Calculated properties

Calculations on Pb3SSe2 [P-3m1] with LDA (remark: doubtful: the gap is so narrow that the bands may be inverted) yield a hole mass (harmonic mean over directions) of 0.111 m_e. Calculations on Te2As2S [R-3m] with TASK yield a hole mass (harmonic mean over directions) of 0.311 m_e. With r2SCAN, we obtain for the magnesium hafnium zirconium oxide Mg3Hf2ZrO9 [Cmmm] (remark: doubtful) a hole mass (harmonic mean over directions) of 0.637 m_e. With r2SCAN, we obtain for Ba4SnSiS8 [Pm] (remark: doubtful) a hole mass (harmonic mean over directions) of 0.641 m_e. With r2SCAN, we obtain for GaAl3As2PSb [Cm] a hole mass (harmonic mean over directions) of 0.237 m_e, a highest zone-centre vibration of the computed cell of 390.1 cm⁻¹ and an energy of mixing from GaAl3P3Sb and GaAl3As3Sb in the R3m structure of 2.643 meV/atom. Calculations on the calcium magnesium rubidium iodide CaMgRb2I6 [Pm] with r2SCAN+rVV10 (remark: doubtful) yield a hole mass (harmonic mean over directions) of 1.313 m_e. Calculations on Cu2SbNS8 [C2] with rVV10 yield a hole mass (harmonic mean over directions) of 1.503 m_e, a shear modulus (Hill average) of 7.55 GPa, a Young's modulus (Hill average) of 20.29 GPa and a Poisson's ratio (Hill average) of 0.344. With TASK, we obtain for Li2HfI6 [R-3] a hole mass (harmonic mean over directions) of 0.859 m_e. Calculations on AlPS4 [I-4] with PBEsol yield a hole mass (harmonic mean over directions) of 0.884 m_e, a shear modulus (Hill average) of 16.35 GPa, a Young's modulus (Hill average) of 40.05 GPa, an elastic constant C11 of 45.75 GPa and an elastic constant C12 of 1.02 GPa. With r2SCAN, we obtain for Rb2ZnGeTe4 [I-42m] a hole mass (harmonic mean over directions) of 0.693 m_e. With PBEsol, we obtain for the cesium tantalum oxide CsTaO3 [Cmmm] (remark: doubtful) a hole mass (harmonic mean over directions) of 1.940 m_e. With r2SCAN, we obtain for LuHTeSe [Pm] a hole mass (harmonic mean over directions) of 0.344 m_e. With r2SCAN, we obtain for Sc2YGaN4 [C2/m] a hole mass (harmonic mean over directions) of 0.466 m_e. Calculations on Al5P3As2 [Imm2] with PBEsol yield a hole mass (harmonic mean over directions) of 0.329 m_e, a shear modulus (Hill average) of 43.21 GPa, a Young's modulus (Hill average) of 110.0 GPa, a Poisson's ratio (Hill average) of 0.273 and a Vickers hardness (empirical estimate) of 6.525 GPa. With optB88-vdW, we obtain for the mercury magnesium oxide HgMg3O4 [P-4m2] (remark: doubtful) a hole mass (harmonic mean over directions) of 1.093 m_e. With LDA, we obtain for KPtO6I [P312] a hole mass (harmonic mean over directions) of 2.311 m_e, a shear modulus (Hill average) of 29.42 GPa, a Young's modulus (Hill average) of 76.50 GPa, an elastic constant C11 of 179.6 GPa and an elastic constant C12 of 99.06 GPa. Calculations on Na2HfSO6 [R-3] with HISS+SOC (remark: doubtful) yield a hole mass (harmonic mean over directions) of 1.758 m_e. With PBEsol, we obtain for Sc2SeS2 [Pm] a hole mass (harmonic mean over directions) of 0.359 m_e, a shear modulus (Hill average) of 26.43 GPa, a Young's modulus (Hill average) of 66.40 GPa, a highest zone-centre vibration of the computed cell of 363.1 cm⁻¹, an energy of mixing from Sc2Se3 and Sc2S3 in the P21/m structure of 3.463 meV/atom and a Poisson's ratio (Hill average) of 0.256. With TASK, we obtain for HfSiC2 [Pmc21] a hole mass (harmonic mean over directions) of 0.406 m_e. With AM05, we obtain for Ca4AsSbO [I4mm] a hole mass (harmonic mean over directions) of 0.294 m_e. Calculations on RbBaHgSb [F-43m] with vdW-DF3-opt2 yield a hole mass (harmonic mean over directions) of 0.409 m_e, a shear modulus (Hill average) of 15.37 GPa, a Young's modulus (Hill average) of 38.15 GPa, an elastic constant C11 of 40.37 GPa and an elastic constant C12 of 16.65 GPa. With r2SCAN, we obtain for Mg2PbGeP2As2 [C2] a hole mass (harmonic mean over directions) of 0.230 m_e, a highest zone-centre vibration of the computed cell of 357.4 cm⁻¹ and an energy of mixing from MgGePAs and MgPbPAs in the I212121 structure of 3.920 meV/atom. Calculations on the osmium phosphide OsP4 [C2221] with LDA yield a hole mass (harmonic mean over directions) of 0.334 m_e. Calculations on Sr6As3P [Cm] with PBEsol yield a hole mass (harmonic mean over directions) of 0.281 m_e, a shear modulus (Hill average) of 17.42 GPa, a Young's modulus (Hill average) of 45.07 GPa, a highest zone-centre vibration of the computed cell of 215.6 cm⁻¹, an energy of mixing from Sr3P2 and Sr3As2 in the P-3m1 structure of 2.016 meV/atom and a Poisson's ratio (Hill average) of 0.293.